DFT results

[r2SCAN+rVV10] C15H15BrN2O3 (P-1): field gradient Vzz (Br) = 72.9 ×10²¹ V/m², field gradient's asymmetry (Br) = 0.09, quadrupole coupling size (Br) = 544 MHz, highest NQR line (Br) = 273 MHz